Computed values

| Crystal | Space group | System | Functional | Result |
|---|---|---|---|---|
| TiRuNiGa | P4mm, No. 99 | (110)-oriented surface, film 8.7 angstroms in thickness | DFT (PBEsol) | mean distance to the nearest neighbour 2.496 Å; distance between the film's outermost nuclei 6.919 Å; shortest distance between two atoms 2.431 Å |
| PtS₂ | P-3m1, No. 164 | free-standing 2D crystal, thickness of 2 layers | PBE+D3(BJ) | mean distance to the nearest neighbour 2.388 Å; height between the outermost atoms 7.252 Å; mean spacing of the layers 4.791 Å |